Simulation summary

Cu3SbS4 (Pmn21), Bi substituting for Cu (site 1 of 2), 1 in 12 by HSE12s => density of states within about 0.4 eV of the Fermi level 0.002 states/eV per atom